| Compound | Symmetry | System | Method | Result |
|---|---|---|---|---|
| AuBa3N | #11 | - | r2SCAN+rVV10 | reflectance (λ = 450 nm) 29 %; reflectance (λ = 550 nm) 35 %; reflectance (λ = 633 nm) 32 %; reflectance (λ = 650 nm) 32 % |
| YGdO2 | #166 | - | r²SCAN | volume-normalised absorption cross-section of a small spherical particle in water over 400–700 nm 37 μm²/μm³; volume-normalised absorption cross-section of a small spherical particle in water over 700–1350 nm 7.0 μm²/μm³ |
| RbKOHBr | #11 | - | r2SCAN + spin-orbit coupling | valence-band spin splitting 0.00 meV; valence-band spin-splitting constant 0.00 eV Å; conduction band spin-splitting energy 0.00 meV; conduction-band spin-splitting coefficient α 0.00 eV Å |
| Al3Cu2PdZr2Hf | #38 | - | r²SCAN | Vzz(Cu) -3.30 ×10²¹ V/m²; EFG asymmetry parameter η at the Cu site 0.22; modulus of the copper nuclear quadrupole coupling e²Qq/h 17.6 MHz; highest Cu NQR frequency 8.85 MHz |
| Sr2RhAs | Amm2 | - | r2SCAN+rVV10 | resistivity × MFP, worst axis 119 ×10⁻¹⁶ Ω m² |
| InMg2Si | #11 | - | r²SCAN | shear modulus G 23.9 GPa; elastic modulus 62.3 GPa; transverse contraction ratio 0.30; theoretical density 3.78 g/cc; incompressibility K 51.1 GPa; universal anisotropy factor AU 0.76 |
| U3HgTl4O12 | #229 | - | r²SCAN | volume per atom 16.3 A^3/atom |
| SnRuNiMn | #216 | Mössbauer hyperfine parameters of 119Sn | r²SCAN | tin isomer shift referenced to SnO2 or CaSnO3 1.25 mm/s; electric quadrupole splitting at the tin nucleus 0.00 mm/s |
| Co5CrAs | #123 | - | r²SCAN | average atomic basin volume of chromium from Bader analysis 9.8 Å³; average atomic basin volume of cobalt from Bader analysis 11.6 Å³; average atomic basin volume of arsenic from Bader analysis 15.9 Å³ |
| Ga4Rh5Mg | #123 | - | r²SCAN | rhodium 4d density of states at the Fermi energy per eV per rhodium atom 0.24; gallium 4s density of states at the Fermi energy per eV per gallium atom 0.027; gallium 4p density of states at the Fermi energy per eV per gallium atom 0.095 |
| AuSbAs2 | #160 | - | r²SCAN | Au 5d orbital occupancy per atom 9.5; Au 5d-band center vs. EF (occupied states) -4.96 eV; Sb 5s orbital occupancy per atom 1.8; Sb 5s-band center vs. EF (occupied states) -9.27 eV; Sb 5p orbital occupancy per atom 3.2; Sb 5p-band center vs. EF (occupied states) -3.62 eV |
| Ba2AuAl7 | P4mm | - | r²SCAN | shear modulus G 36.2 GPa; elastic modulus 90.5 GPa; transverse contraction ratio 0.25; theoretical density 4.72 g/cc; incompressibility K 60.2 GPa; universal anisotropy factor AU 0.30 |
| Ba8Pt3Au2 | C2/m | - | r²SCAN | shear modulus G 7.7 GPa; elastic modulus 20.6 GPa; transverse contraction ratio 0.34; theoretical density 6.19 g/cc; incompressibility K 21.9 GPa; universal anisotropy factor AU 0.82 |
| Am4O4S3 | #38 | - | r²SCAN | N(EF) including spin-orbit coupling 1.04 per eV per atom |
| Sn2PbSe3 | #164 | - | r2SCAN+rVV10 | average atomic basin volume of lead from Bader analysis 25.7 Å³; average atomic basin volume of tin from Bader analysis 23.6 Å³; average atomic basin volume of selenium from Bader analysis 30.7 Å³ |
| SnBeCs2Se4 | #70 | - | r2SCAN+rVV10 | calculated minimum direct energy gap 2.30 eV; calculated Eg (with SOC) 2.31 eV |